DFT results

- gas-phase dissociation BCl2(NHMe)⁺ → BCl2 + NHMe⁺ (rearranged): ωB97M-V//ωB97X-D3(BJ) (remark: not checked against measurements) dissociation energy at 0 K 1.93 eV
- amorphous InGaZnO4 with a low mass density of 4.75 g cm⁻³, O atom (bonded to 1 In and 2 Ga; 3.90 Å from the defect) at an O vacancy (charge +2; the missing O was bonded to 1 In and 1 Ga; nearest metals In at 2.4 Å, Ga at 2.5 Å, In at 3.0 Å, Ga at 3.3 Å and Zn at 3.3 Å): DFT (r2SCAN) (remark: such values missed their lab check; a learned potential made the glass; includes a lasting rearrangement of the glass) quadrupole coupling C_Q of ¹⁷O 5.44 MHz, field-gradient asymmetry η 0.34
- a-SiO2 (4.1 OH/nm²), MoCl5 adsorbed on a full inhibitor layer of butyl(dimethylamino)dimethylsilane (bound by SiMe2(nBu)(NMe2) + H* → SiC6H15* + C2H7N; 2.1 per nm²), less one molecule per cell,, lateral cell area: 1.45 nm²: r²SCAN+rVV10 (remark: one patch of a glass that a learned potential made; the slab has a lower form) shortest distance from the molecule's Cl to the surface's H 2.32 Å, height of the precursor's Mo above the undisturbed layer's top heavy atom -2.5 Å, net Bader charge of the adsorbed molecule 0.01 e
- process SnF2(g) + e⁻ → SnF(g) + F⁺(g) + 2e⁻: PBE0-D3(BJ)//ωB97X-D3(BJ) (remark: not checked against measurements) thermochemical threshold energy at 0 K 22.53 eV
- orthorhombic PtSi (platinum monosilicide) (Pnma), C in an interstitial position (C_i): DFT (r2SCAN) (remark: not checked against measurements; the crystal distorts easily, so it may depend on the cell; a host atom left its site as it relaxed; may depend on the cell's size) formation energy relative to that of C's most stable site (extreme Pt-rich limit, where a native defect costs no energy) 1.48 eV, formation energy relative to that of C's most stable site (extreme Si-rich limit, where a native defect costs no energy) 2.04 eV, formation energy relative to that of C's most stable site (chemical potentials midway between their two extremes) 1.76 eV
- orthorhombic HfO2 (hafnium(IV) oxide) (Pca2_1), Ru in an interstitial position (Ru_i): r²SCAN with HSE06 band edges (remark: a lower state may be missing) zero phonon line (hole capture at charge 0) 3.55 eV, relaxation energy (hole capture at charge 0) 1.10 eV, mean phonon energy (hole capture at charge 0) 56 meV, lower bound on the Huang Rhys factor (hole capture at charge 0) 19.7, classical barrier to nonradiative capture (hole capture at charge 0) 1.37 eV, emission width at 300 K (hole capture at charge 0) 0.65 eV
- fluorinated anatase TiO2(101), with 10.3 F per nm², reaction Ti(hfac)2* + 2 F* → Ti vacancy + TiF2(hfac)2(g) at a top Ti atom (originally bonded to 4 O and 2 F), 1.16 nm² cell: RPBE//r²SCAN+rVV10 (remark: not checked against measurements; a state may be metastable; crowded by its periodic images) desorption energy of the etch product -0.66 eV
- reaction RuO(hfac)* → Ru(hfac)* + O* on Ru(0001), hfac: hexafluoroacetylacetonate: rev-vdW-DF2 (remark: this method missed its lab check) activation barrier from the adsorbed reactant 0.46 eV
- the reaction BCl3* → BCl2* + Cl* on Rh(111): harmonic transition-state theory on optB88-vdW//rev-vdW-DF2 (remark: the same calculation in rev-vdW-DF2 missed its lab check on barriers) log10 of the forward rate constant in s⁻¹ (200 °C) 12.0, log10 of the forward rate constant in s⁻¹ (300 °C) 12.1, log10 of the forward rate constant in s⁻¹ (400 °C) 12.2, log10 of the backward rate constant in s⁻¹ (300 °C, per site at unit coverages) 5.8, log10 of the reaction probability per collision from the gas (300 °C) 0.0
- aqueous cleavage of the Hf-O bond of Hf(OH)3-OTi(OH)3 (a cluster model of doped or mixed HfO2) by HF, pathway with the entering group first bound to the metal, at 1 M etchant with 3 more explicit waters: r²SCAN-D4/SMD//B3LYP-D4 (remark: this method missed its lab check; the change with temperature is unreliable; the metal has fewer neighbors than in many solids, so may react far more easily than its film; the metal may hold too few waters; ωB97M-V's barriers on metals are below measured ones; forms with a further bridge, which can be much lower, were left out) log10 of the Eyring rate per bond in s⁻¹ (80 °C, 1 mol/L of etchant) 3.3
- R3m InGaZnO4 with 6.25% of the O atoms replaced by F (3.1×10²¹ cm⁻³), crystal with Ga and Zn in separate layers, periodic array of neutral dopants, site beside 1 Ga and 3 Zn, at the undoped r2SCAN lattice, site symmetry 3m, no spin-orbit coupling: HSE06 on r²SCAN geometries (remark: not checked against measurements) calculated band gap of the undoped host 2.996 eV
- cubic Mo (molybdenum) (Im-3m), vacancy-mediated jump of one Ti solute atom into an adjacent vacant Mo site, jump vector (0.5, 0.5, 0.5) in fractional coordinates, jump length 2.73 Å: r²SCAN + a wind-force scattering model (remark: this method missed its lab check; its sign is often wrong in transition metals) electron-wind coefficient K, the wind's effective charge times the resistivity (negative if pushed along the electron flow) (current along the jump) 61 μΩ cm